Calculated properties

formula & space group & system & method & remark & result \\
\hline
CuAuY & I4mm, #107 & - & r2SCAN+SOC & - & density of states within about 0.2 eV of the Fermi level 0.355 states/eV per atom; mean Fermi velocity 6.301 10⁵ m/s \\
YCu2GeSi & I4mm & - & DFT-r2SCAN & - & density of states within about 0.2 eV of the Fermi level 0.217 states/eV per atom \\
NiLaAs & P6₃/mmc, #194 & - & TM & - & density of states within about 0.2 eV of the Fermi level 0.444 states/eV per atom \\
Hg4SeTe3 & R-3m & - & DFT-PBEsol & doubtful & density of states within about 0.2 eV of the Fermi level 0.518 states/eV per atom \\
ZnCuNiMg & F4̄3m, #216 & - & DFT-r2SCAN & - & density of states within about 0.2 eV of the Fermi level 0.401 states/eV per atom; mean Fermi velocity 8.122 10⁵ m/s \\
CuRuNbHf & Pmmm, #47 & - & DFT-r2SCAN & - & density of states within about 0.2 eV of the Fermi level 0.547 states/eV per atom; mean Fermi velocity 4.769 10⁵ m/s; Drude plasma energy (mean over directions) 4.848 eV; resistivity times mean free path, ρλ (mean over directions) 11.46 10⁻¹⁶ Ω m² \\
damiaoite (In₂Pt) & - & +1.2% biaxial strain in the (111) plane & r2SCAN-L & - & density of states within about 0.2 eV of the Fermi level 0.392 states/eV per atom; mean Fermi velocity 11.05 10⁵ m/s; energy relative to the unstrained cell 1.835 meV/atom; mean in-plane stress, positive in tension 1.275 GPa \\
Ti2GaSn & I-4m2 & - & rSCAN & - & density of states within about 0.2 eV of the Fermi level 0.606 states/eV per atom; mean Fermi velocity 3.575 10⁵ m/s \\